Task: estimate the mBJ result for Cs2CdGeCl6 [Fm-3m].
Answer: mean electron effective mass 0.38 electron masses

Q: What does PBEsol give for Ag6As2O6SeS [R3, no. 146]?
A: The mean electron effective mass is 0.21 electron masses.

Q: What does r²SCAN give for KLi2BP2 [I4/mmm, no. 139]?
A: The mean electron effective mass is 0.54 electron masses.

Task: estimate the SOGGA result for ScAuS2 [P3m1] (remark: doubtful).
Answer: mean electron effective mass 0.26 electron masses

Q: What does LDA give for PbSi4C5 [Imm2, no. 44] (remark: doubtful)?
A: The mean electron effective mass is 0.30 electron masses.

Q: What does PBEsol give for ordered Na1.5Li0.5Te [P-4m2, no. 115]?
A: The mean electron effective mass is 0.22 electron masses.

Task: estimate the HSE06 result for NaRa2O6Br [Fm-3m, no. 225].
Answer: mean electron effective mass 0.47 electron masses

Q: What does r²SCAN give for MgIn2PbCl6 [R3, no. 146]?
A: The mean electron effective mass is 0.98 electron masses.